Simulation summary

Compound  Symmetry  System  Theory  Remark  Result
TaMnRu2  P4/mmm  -  MACE-MPA-0 (machine-learned potential)  -  formation energy per atom -0.28 eV atom⁻¹
KAsS2  P-3m1  -  r²SCAN  -  effective mass of electrons 0.23 mₑ
hexagonal chromium diarsenide  #194  -  PBEsol  without LO-TO splitting  top zone-centre optical mode 405 cm-1
Cd5S3Se2  I-4m2  +2% uniaxial strain along [001], other dimensions held  PBEsol  -  theoretical E_g 0.65 eV
Ti3Fe2Ga  P4/mmm  -  r²SCAN  -  formation energy per atom -0.27 eV atom⁻¹
orthorhombic Au3Ag  #25  -  HSE06  -  near-Fermi-level density of states (DOS, window half-width ≈ 0.2 eV) 0.266 states/eV per atom; average band velocity magnitude at E_F 13.27 10⁵ m/s
monoclinic ZrSeTe  #12  -  r²SCAN+rVV10  -  calculated density 5.771 g cm⁻³; mean nearest-neighbor separation 2.756 angstrom; a 14.51 angstrom; b-axis lattice constant 3.894 angstrom; lattice parameter c 6.733 angstrom; β angle of the conventional unit cell 115.7 deg
Sn2GeSi5  P-42m  +4.5% uniaxial strain along [110]  r²SCAN  -  mean transverse normal strain -0.943 %